monoclinic V(CO3)2 (P21/c)
functional: r2SCAN+U
site moments (V): 0.83 μB

trigonal Gd2PuO6 (P-3m1)
functional: r²SCAN
site moments (Gd): 6.86 μB
site moments (Pu): 1.99 μB

orthorhombic Sc5HfAl2 (Pbam)
functional: r²SCAN
site moments (Hf): 0.47 μB
site moments (Al): -0.05 μB

monoclinic Rb3GdBr6 (C2)
functional: r2SCAN+rVV10
site moments (Gd): 6.97 μB

inverse Heusler Fe2NiGa
functional: r²SCAN
site moments (Ni): 0.55 μB
site moments (Ga): -0.06 μB

rhombohedral Gd2Co17
functional: r²SCAN
site moments (Gd): -7.32 μB

monoclinic Rb5Ce2F12 (C2/m)
functional: r2SCAN+U
site moments (Ce): 0.49 μB

monoclinic CuCd2Cl6 (C2/m)
functional: r2SCAN+rVV10
site moments (Cu): 0.61 μB

trigonal CaScOsO6 (P-31c)
functional: r²SCAN
site moments (Os): 0.47 μB

rhombohedral FePd2Ag (R-3m)
functional: r²SCAN
site moments (Fe): 3.31 μB
site moments (Pd): 0.25 μB

orthorhombic AgMnCrS4 (Imma)
functional: r²SCAN
site moments (Ag): -0.06 μB
site moments (Mn): 3.28 μB
site moments (Cr): 2.74 μB

hexagonal Ce5NiPb3 (P63/mcm)
functional: r²SCAN
site moments (Ni): -0.20 μB
site moments (Pb): -0.07 μB

orthorhombic U2ZrS5 (Pnma)
functional: r²SCAN
site moments (U): 2.57 μB
site moments (Zr): 0.08 μB

Rb2MnCr2Se6 (C2/m)
functional: r2SCAN+rVV10
site moments (Mn): 3.38 μB
site moments (Cr): 2.92 μB

Sr3Mn2IrO9 (P-3m1)
functional: r2SCAN+U
site moments (Mn): 3.31 μB
site moments (Ir): -0.96 μB

LiEuSiO4 (P21/c)
functional: r²SCAN
site moments (Eu): 5.96 μB

Cs2KMnF6 (I4/mmm)
functional: r2SCAN+U
site moments (Mn): 3.31 μB

triclinic SrCu(SeO4)2 (P-1)
functional: r2SCAN+U
site moments (Cu): 0.77 μB

monoclinic AgNiPd2O6 (C2/m)
functional: r2SCAN+U
site moments (Ni): 1.07 μB

cubic Cu3MgCo4O12 (Im-3)
functional: r2SCAN+U
site moments (Co): 0.03 μB

orthorhombic La3Co2Ge7 (Cmmm)
functional: r²SCAN
site moments (Co): 0.54 μB

orthorhombic Ba2FeF6 (Cmce)
functional: r2SCAN+U
site moments (Fe): 3.44 μB
experiment: Ba2FeF6 (I4/mmm): ordered moment 3.46 μB (for Fe, 4.2 K)

MgTaMoO6 (P42nm)
functional: r2SCAN+U
site moments (Mo): 0.56 μB

monoclinic Tl2CeNpSe4 (P2/m)
functional: r2SCAN+rVV10
site moments (Ce): 1.01 μB